{"compound": "low-density a-InGaZnO4 (ρ = 4.75 g/cm³)", "system": "In atom (with a share of the trapped electrons; neighbours O at 2.13, 2.16, 2.16 and 2.20 Å; nearest metal In at 2.84 Å; 1.89 Å from the defect) at an O vacancy holding one H (charge -1; as H on metal; the missing O was bonded to 3 In; nearest metals In at 1.6 Å, In at 1.9 Å, In at 2.1 Å, Zn at 3.0 Å and Zn at 3.3 Å)", "method": "HSE06 ΔSCF on r2SCAN geometries", "remark": "not checked against measurements; a learned potential made the glass; it may ionize in a larger cell; metals trap two of the electrons, and in HSE06 such forms are almost never as stable as charge +1; without the cell's charged background, about 0.2 eV higher per unit of positive charge", "EB(In 3d) − ⟨EB(In 3d, defect-free film)⟩ [eV]": -0.93}